DFT results

Formula & Symmetry & Case & Theory & Remark & Result \\
\hline
underdense amorphous InGaZnO$_4$ of density 5.53 g/cm³ & - & Ga atom (bonded to 4 O at 1.81 to 1.86 Å) (the 3rd highest in coupling of 3 such), defect-free, melt-quenched sample 1 & r²SCAN with semicore states & such values missed their lab check; a learned potential made the glass & quadrupole coupling C_Q of ⁷¹Ga 11.1 MHz \\
the aqueous conversion of [Ti(OH)4(H2O)2] (octahedral, singlet) to [Ti(OH)4(H2O)] (trigonal bipyramidal, singlet) & - & balanced by liquid water & ωB97M-V/SMD//B3LYP-D4 with 12 explicit outer waters and a learned potential's vibrations & not checked against measurements; unsure by about 10 kJ/mol & standard Gibbs energy change at 25 °C 0.0 kJ/mol \\
reaction TaH(Cp)* → Ta(Cp)* + H* on N-terminated ε-TaN(10-11) & - & - & r²SCAN+rVV10//rev-vdW-DF2 & this method puts whole depositions too far uphill & reaction energy (each species adsorbed separately) -0.06 eV \\
Ir(111)-(2×2) with 0.25 ML of O in fcc sites & - & reacted dicobalt hexacarbonyl tert-butylacetylene (split into C10H10Co2O4 (on Ir), CO (on Ir and O) and CO2 (with O from the slab, with no bond to the surface)), adsorbed at an areal density of 0.98/nm² & r²SCAN on r²SCAN+rVV10 geometries & other products may be lower & work function with the adsorbate 5.49 eV \\
H at the Mo(110)/Ti(0001) coincidence interface & - & most stable site, solute coverage 1 per 1.05 nm², surface-cell ratio 15:14, rotation angle 0.4°, Ti strain 1.4% and -0.6% & DFT (r2SCAN) & an idealized interface, with no sites tried inside the Ti; the partner has distorted & shortest H-Ti distance from the solute 1.87 Å; Hirshfeld magnetic moment of the H solute 0.00 μB; Voronoi volume of the H solute 10.5 Å³ \\
gaseous Co(HCOO)(CO)2 & - & - & PBE0-D3(BJ)//ωB97X-D3(BJ) & the singlet is spin-contaminated, so the true gap may be twice this & energy of the singlet relative to the triplet 26.6 kJ/mol \\
interstitial Sr solute atom in organically modified silicate glass (SiCOH) with two methyl groups to every three Si & - & q = +2, mean over supercells & DFT (r2SCAN) & not checked against measurements; the glass is a bond-switching model & barrier to migrate 10 Å from its lowest site 1.67 eV \\
Si$_2$CN$_4$ (silicon carbodiimide nitride) & Aea2 & Si-site Mg (Mg$_{Si}$) & DD-RSH-CAM & - & highest stable charge 4 e; lowest stable charge -2 e \\